DFT results

Task: estimate the CCSD(T)//ωB97X-D3(BJ) result for cleavage of the AlH$_2$(C$_2$H$_4$)–H bond in gas-phase AlH$_3$(C$_2$H$_4$) (remark: not checked against measurements).
Answer: dissociation energy at 0 K 2.90 eV

Task: estimate the B2GP-PLYP-D3(BJ)//ωB97X-D3(BJ) result for the gas-phase dissociation InCl(OH)2 → InCl(OH) + OH (remark: not checked against measurements).
Answer: dissociation energy at 0 K 3.47 eV

Q: What does ωB97M-V//ωB97X-D3(BJ) give for the gas-phase dissociation CF3CHFCF3 → CF3CHCF3 + F (parent molecule: 1,1,1,2,3,3,3-heptafluoropropane) (remark: not checked against measurements)?
A: The dissociation energy at 0 K is 4.66 eV.

Q: What does r2SCAN-D4//ωB97X-D3(BJ) give for the gas-phase dissociation Ir(EtCp)(C2H4)2 → Ir(C2H4)2 + EtCp (remark: not checked against measurements)?
A: The dissociation energy at 0 K is 3.59 eV.

Q: What does CCSD(T)//ωB97X-D3(BJ) give for the gas-phase dissociation Hf(NMe2)(OH)2 → Hf(NMe2)(OH) + OH (remark: not checked against measurements)?
A: The dissociation energy at 0 K is 5.39 eV.

Q: What does r2SCAN-D4//ωB97X-D3(BJ) give for the gas-phase dissociation NH3 → NH2 + H (remark: not checked against measurements)?
A: The dissociation energy at 0 K is 4.36 eV.

Task: estimate the r2SCAN-D4//ωB97X-D3(BJ) result for bond scission in a free Rh(SiH$_3$) molecule yielding Rh and SiH$_3$ (remark: not checked against measurements; a ground state's spin is unsure; an atom's spin-orbit lowering may be too small).
Answer: dissociation energy at 0 K 2.86 eV

Task: estimate the r2SCAN-D4//ωB97X-D3(BJ) result for the NH + CH dissociation channel of the isolated HCNH molecule (parent molecule: iminomethyl radical) (remark: not checked against measurements).
Answer: dissociation energy at 0 K 7.13 eV

Task: estimate the r2SCAN-D4//ωB97X-D3(BJ) result for the gas-phase dissociation BH2(NEt2) → BH(NEt2) + H (remark: not checked against measurements).
Answer: dissociation energy at 0 K 4.29 eV

Q: What does r2SCAN-D4//ωB97X-D3(BJ) give for the gas-phase dissociation AsH2(OSiMe3) → AsH2 + OSiMe3 (remark: not checked against measurements)?
A: The dissociation energy at 0 K is 3.20 eV.

Q: What does PBE0-D3(BJ)//ωB97X-D3(BJ) give for the gas-phase dissociation Se(OEt)2 → Se(OEt) + OEt (remark: not checked against measurements; a structure keeps a stray imaginary mode)?
A: The dissociation energy at 0 K is 2.25 eV.

Task: estimate the ωB97M-V//ωB97X-D3(BJ) result for the gas-phase dissociation Ru(allyl)2(CO) → Ru(allyl)2 + CO (remark: not checked against measurements; far from the other functionals; a ground state's spin is unsure).
Answer: dissociation energy at 0 K 1.70 eV

Task: estimate the B2GP-PLYP-D3(BJ)//ωB97X-D3(BJ) result for the gas-phase dissociation imidazole → C3H3N2 (SMILES C1=CN=C[N]1) + H (remark: not checked against measurements).
Answer: dissociation energy at 0 K 4.08 eV

Task: estimate the B2GP-PLYP-D3(BJ)//ωB97X-D3(BJ) result for cleavage of the WF$_2$(OH)–F bond in gas-phase WF$_3$(OH) (remark: not checked against measurements; a ground state's spin is unsure).
Answer: dissociation energy at 0 K 5.55 eV

Q: What does ωB97M-V//ωB97X-D3(BJ) give for the gas-phase dissociation IrClBr3 → IrBr3 + Cl (remark: not checked against measurements; a ground state's spin is unsure)?
A: The dissociation energy at 0 K is 2.21 eV.

Task: estimate the PBE0-D3(BJ)//ωB97X-D3(BJ) result for the gas-phase dissociation TiCl(OH)2 → TiCl(OH) + OH (remark: not checked against measurements).
Answer: dissociation energy at 0 K 4.92 eV